formula; symmetry; theory; result
orthorhombic CuLaNi3; Imma; r2SCAN; "field gradient Vzz (La) -1.11 ×10²¹ V/m²; field gradient's asymmetry (La) 0.18; quadrupole coupling size (La) 5.51 MHz; highest NQR line (La) 1.18 MHz; field gradient Vzz (Cu) -6.57 ×10²¹ V/m²; field gradient's asymmetry (Cu) 0.28"
monoclinic AgHfLiTe3; P2_1/m; r²SCAN+rVV10; "field gradient Vzz (Hf) -8.41 ×10²¹ V/m²; field gradient's asymmetry (Hf) 0.95; quadrupole coupling size (Hf) 685 MHz; highest NQR line (Hf) 132 MHz"
CaWSbO6; C2/c; r²SCAN+U; "field gradient Vzz (Sb) -8.55 ×10²¹ V/m²; field gradient's asymmetry (Sb) 0.75; quadrupole coupling size (Sb) 112 MHz; highest NQR line (Sb) 31.0 MHz"
RbFeZrS3; Cmcm; r2SCAN; "field gradient Vzz (Zr) -2.15 ×10²¹ V/m²; field gradient's asymmetry (Zr) 0.84; quadrupole coupling size (Zr) 9.17 MHz; highest NQR line (Zr) 2.49 MHz"
tetragonal ordered BaIn3.5Ga0.5; P-4m2; r2SCAN; "field gradient Vzz (Ba) 2.63 ×10²¹ V/m²; field gradient's asymmetry (Ba) 0.10; quadrupole coupling size (Ba) 15.0 MHz; highest NQR line (Ba) 7.52 MHz; field gradient Vzz (Ga) -6.48 ×10²¹ V/m²; field gradient's asymmetry (Ga) 0.00"
Y2Co2SiC; Immm; r2SCAN; "field gradient Vzz (Y) 7.31 ×10²¹ V/m²; field gradient's asymmetry (Y) 0.96; field gradient Vzz (Co) -5.35 ×10²¹ V/m²; field gradient's asymmetry (Co) 0.29; quadrupole coupling size (Co) 54.4 MHz; highest NQR line (Co) 11.6 MHz"
monoclinic La2O6RhSr; P2_1/c; r2SCAN; "field gradient Vzz (Sr) 3.51 ×10²¹ V/m²; field gradient's asymmetry (Sr) 0.78; quadrupole coupling size (Sr) 25.9 MHz; highest NQR line (Sr) 4.09 MHz; field gradient Vzz (La) -15.1 ×10²¹ V/m²; field gradient's asymmetry (La) 0.67"
orthorhombic As2FeV; Pmn2_1; r2SCAN; "field gradient Vzz (V) 2.53 ×10²¹ V/m²; field gradient's asymmetry (V) 0.46; quadrupole coupling size (V) 3.18 MHz; highest NQR line (V) 0.666 MHz; field gradient Vzz (Fe) -4.49 ×10²¹ V/m²; field gradient's asymmetry (Fe) 0.46"
monoclinic As4NiPd3Ti2Zr; Pm; r2SCAN; "field gradient Vzz (Zr) 4.29 ×10²¹ V/m²; field gradient's asymmetry (Zr) 0.47; quadrupole coupling size (Zr) 18.3 MHz; highest NQR line (Zr) 5.26 MHz; field gradient Vzz (Ni) 3.03 ×10²¹ V/m²; field gradient's asymmetry (Ni) 0.16"
monoclinic Ca3Ni2Zn4; C2/m; r2SCAN; "field gradient Vzz (Ni) -1.85 ×10²¹ V/m²; field gradient's asymmetry (Ni) 0.12; quadrupole coupling size (Ni) 7.26 MHz; highest NQR line (Ni) 3.64 MHz"
Zn(H2PO2)2; Pmma; r²SCAN+rVV10; "field gradient Vzz (Zn) -5.46 ×10²¹ V/m²; field gradient's asymmetry (Zn) 0.18; quadrupole coupling size (Zn) 16.1 MHz; highest NQR line (Zn) 4.80 MHz"
SrMgAg; P-62m; r2SCAN; "field gradient Vzz (Sr) -1.64 ×10²¹ V/m²; field gradient's asymmetry (Sr) 0.95; quadrupole coupling size (Sr) 12.1 MHz; highest NQR line (Sr) 1.86 MHz; field gradient Vzz (Mg) 0.53 ×10²¹ V/m²; field gradient's asymmetry (Mg) 0.84"
orthorhombic CuGd2RbS4; Cmcm; r2SCAN; "field gradient Vzz (Rb) -1.99 ×10²¹ V/m²; field gradient's asymmetry (Rb) 0.00; quadrupole coupling size (Rb) 6.44 MHz; highest NQR line (Rb) 3.22 MHz; field gradient Vzz (Gd) 2.43 ×10²¹ V/m²; field gradient's asymmetry (Gd) 0.02"
orthorhombic CdF6KPd; Imma; r2SCAN; "field gradient Vzz (K) -1.35 ×10²¹ V/m²; field gradient's asymmetry (K) 0.46; quadrupole coupling size (K) 1.97 MHz; highest NQR line (K) 1.02 MHz; field gradient Vzz (Cd) -12.6 ×10²¹ V/m²; field gradient's asymmetry (Cd) 0.19"
tetragonal Hf2MgNb; P4/mmm; r2SCAN; "field gradient Vzz (Mg) -0.56 ×10²¹ V/m²; field gradient's asymmetry (Mg) 0.00; quadrupole coupling size (Mg) 2.68 MHz; highest NQR line (Mg) 0.803 MHz; field gradient Vzz (Hf) 8.82 ×10²¹ V/m²; field gradient's asymmetry (Hf) 0.00"
rhombohedral CaF6Rh; R-3; r2SCAN; "field gradient Vzz (Ca) -0.54 ×10²¹ V/m²; field gradient's asymmetry (Ca) 0.00; quadrupole coupling size (Ca) 0.536 MHz; highest NQR line (Ca) 0.115 MHz; field gradient Vzz (Rh) 24.3 ×10²¹ V/m²; field gradient's asymmetry (Rh) 0.00"
monoclinic C9H19ClN2O2S2Si; Pc; r²SCAN+rVV10; "field gradient Vzz (Si) 5.93 ×10²¹ V/m²; field gradient's asymmetry (Si) 0.99; field gradient Vzz (Cl) 1.50 ×10²¹ V/m²; field gradient's asymmetry (Cl) 0.99; quadrupole coupling size (Cl) 2.96 MHz; highest NQR line (Cl) 1.71 MHz"
tetragonal Hf3Ir12V; P4/mmm; r2SCAN; "field gradient Vzz (V) -0.34 ×10²¹ V/m²; field gradient's asymmetry (V) 0.00; quadrupole coupling size (V) 0.430 MHz; highest NQR line (V) 0.092 MHz"
cubic AlCr3; Pm-3n; r2SCAN; "field gradient Vzz (Cr) 0.62 ×10²¹ V/m²; field gradient's asymmetry (Cr) 0.75; quadrupole coupling size (Cr) 2.27 MHz; highest NQR line (Cr) 1.23 MHz; field gradient Vzz (Al) 0.77 ×10²¹ V/m²; field gradient's asymmetry (Al) 0.00"
tantalite (iron(II) tantalate); -; r²SCAN+U; "field gradient Vzz (Fe) 17.3 ×10²¹ V/m²; field gradient's asymmetry (Fe) 0.28; field gradient Vzz (Ta) 16.2 ×10²¹ V/m²; field gradient's asymmetry (Ta) 0.41; quadrupole coupling size (Ta) 1245 MHz; highest NQR line (Ta) 262 MHz"
orthorhombic Fr2MnTe2; Ibam; r²SCAN+rVV10; "field gradient Vzz (Te) -9.42 ×10²¹ V/m²; field gradient's asymmetry (Te) 0.05"
orthorhombic AlC3Sc3; Pmma; r2SCAN; "field gradient Vzz (Al) -3.91 ×10²¹ V/m²; field gradient's asymmetry (Al) 0.08; quadrupole coupling size (Al) 13.9 MHz; highest NQR line (Al) 4.15 MHz"
CoCrGeO6; P42nm; r²SCAN+U; "field gradient Vzz (Co) 2.01 ×10²¹ V/m²; field gradient's asymmetry (Co) 0.77; quadrupole coupling size (Co) 20.4 MHz; highest NQR line (Co) 4.10 MHz; field gradient Vzz (Cr) -6.37 ×10²¹ V/m²; field gradient's asymmetry (Cr) 0.88"
tetragonal P2RhRuY; I-4m2; r2SCAN; "field gradient Vzz (Y) -2.74 ×10²¹ V/m²; field gradient's asymmetry (Y) 0.00; field gradient Vzz (Ru) -1.37 ×10²¹ V/m²; field gradient's asymmetry (Ru) 0.00; quadrupole coupling size (Ru) 15.2 MHz; highest NQR line (Ru) 4.56 MHz"
orthorhombic C5H4NI; Fdd2; r²SCAN+rVV10; "field gradient Vzz (N) -8.79 ×10²¹ V/m²; field gradient's asymmetry (N) 0.27; quadrupole coupling size (N) 4.34 MHz; highest NQR line (N) 3.55 MHz; field gradient Vzz (I) 113 ×10²¹ V/m²; field gradient's asymmetry (I) 0.10"
tetragonal Ta5W4Zn; P4/mmm; r2SCAN; field gradient Vzz (Zn) -0.01 ×10²¹ V/m²
orthorhombic AlB2Co2; Cmmm; r2SCAN; "field gradient Vzz (Co) 4.90 ×10²¹ V/m²; field gradient's asymmetry (Co) 0.07; quadrupole coupling size (Co) 49.8 MHz; highest NQR line (Co) 10.7 MHz; field gradient Vzz (Al) -0.72 ×10²¹ V/m²; field gradient's asymmetry (Al) 0.93"
triclinic C14H20CoN8O8; P-1; r²SCAN+rVV10; "field gradient Vzz (Co) 10.8 ×10²¹ V/m²; field gradient's asymmetry (Co) 0.11; quadrupole coupling size (Co) 109 MHz; highest NQR line (Co) 23.4 MHz"
Y3RhPt2AlSn2; Amm2; r2SCAN; "field gradient Vzz (Rh) 7.22 ×10²¹ V/m²; field gradient's asymmetry (Rh) 0.59; field gradient Vzz (Al) -0.47 ×10²¹ V/m²; field gradient's asymmetry (Al) 0.60; quadrupole coupling size (Al) 1.67 MHz; highest NQR line (Al) 0.471 MHz"
RbTlCdBr4; P21/m; r²SCAN+rVV10; "field gradient Vzz (Cd) 2.85 ×10²¹ V/m²; field gradient's asymmetry (Cd) 0.41"
hexagonal Pt3Y2Zn; P6_3/mmc; r2SCAN; "field gradient Vzz (Zn) -5.47 ×10²¹ V/m²; field gradient's asymmetry (Zn) 0.00; quadrupole coupling size (Zn) 16.1 MHz; highest NQR line (Zn) 4.84 MHz"
tetragonal Al4NiPd3Y2; P-4m2; r2SCAN; "field gradient Vzz (Y) 2.97 ×10²¹ V/m²; field gradient's asymmetry (Y) 0.10; field gradient Vzz (Ni) -0.12 ×10²¹ V/m²; field gradient's asymmetry (Ni) 0.00; quadrupole coupling size (Ni) 0.452 MHz; highest NQR line (Ni) 0.226 MHz"